## Ag2BeSiTe4 [I-4]
AMSET without the carriers' screening of phonons (r²SCAN's bands fitted to HSE06's, with spin-orbit coupling) results
p-type carrier mobility at 300 K computed with AMSET: 226 cm2/V·s
(S²σ)_max for hole doping (AMSET, T = 300 K): 7.6 μW/(cm K²)
S (AMSET, p = 10¹⁹ cm⁻³, T = 300 K): 199 uV/K
peak p-type ZT at 300 K with an assumed lattice thermal conductivity: 0.17
hole mobility μ_h at 300 K along the second-highest-mobility axis (AMSET): 180 cm2/V·s
1/τ_POP (holes, pure crystal, 300 K): 18.9 per ps

## CdIn2SnP4 [I-42m], temperature: 300, bands: hse06, carriers: holes, doping: 19
AMSET without the carriers' screening of phonons (r²SCAN's bands fitted to HSE06's, with spin-orbit coupling) results
p-type carrier mobility at 300 K computed with AMSET: 193 cm2/V·s
hole mobility μ_h at 300 K along the second-highest-mobility axis (AMSET): 175 cm2/V·s
POP share of the total hole scattering rate at 300 K (pure crystal): 90 %
1/τ_POP (holes, pure crystal, 300 K): 17.0 per ps
μ_h (p = 10¹⁹ cm⁻³, 300 K, AMSET): 81 cm2/V·s
AMSET electrical conductivity at 300 K for a hole concentration of 10¹⁹ cm⁻³: 129 S/cm

## Rb5AuI4 [I4/mmm], temperature: 300, bands: hse06, carriers: holes, doping: 19
AMSET (r²SCAN's bands fitted to HSE06's, with spin-orbit coupling) results
p-type carrier mobility at 300 K computed with AMSET: 0.79 cm2/V·s
hole mobility μ_h at 300 K along the second-highest-mobility axis (AMSET): 1 cm2/V·s
POP share of the total hole scattering rate at 300 K (pure crystal): 96 %
1/τ_POP (holes, pure crystal, 300 K): 736.2 per ps
μ_h (p = 10¹⁹ cm⁻³, 300 K, AMSET): 1 cm2/V·s
AMSET electrical conductivity at 300 K for a hole concentration of 10¹⁹ cm⁻³: 2 S/cm

## Cd2SnGeP4 [I-4]
AMSET without the carriers' screening of phonons (r²SCAN's bands fitted to HSE06's, with spin-orbit coupling) results
p-type carrier mobility at 300 K computed with AMSET: 251 cm2/V·s
(S²σ)_max for hole doping (AMSET, T = 300 K): 17.4 μW/(cm K²)
S (AMSET, p = 10¹⁹ cm⁻³, T = 300 K): 243 uV/K
peak p-type ZT at 300 K with an assumed lattice thermal conductivity: 0.30
hole mobility μ_h at 300 K along the second-highest-mobility axis (AMSET): 195 cm2/V·s
1/τ_POP (holes, pure crystal, 300 K): 15.1 per ps